{"formula": "InGaZnO₄ with an amorphous structure", "case": "In atom (neighbours O at 2.10, 2.11, 2.17 and 2.41 Å; nearest metal Zn at 2.98 Å; 2.06 Å from the defect) with the most spin in its sphere at an O vacancy (charge +1; the missing O was bonded to 2 In and 1 Ga; nearest metals In at 2.1 Å, In at 2.2 Å, Ga at 3.0 Å, In at 3.2 Å and Ga at 3.5 Å)", "xc": "DFT (r2SCAN)", "remark": "not checked against measurements; a learned potential made the glass; it may ionize in a larger cell; this method's Ga and In couplings were 30 to 70% too small in two measured radicals; the isotropic part lacks core polarization; this form is never the stable one in HSE06", "isotropic ¹¹⁵In hyperfine coupling [MHz]": 4569, "principal ¹¹⁵In hyperfine value (smallest in size) [MHz]": 4495, "principal ¹¹⁵In hyperfine value (middle in size) [MHz]": 4496, "principal ¹¹⁵In hyperfine value (largest in size) [MHz]": 4716}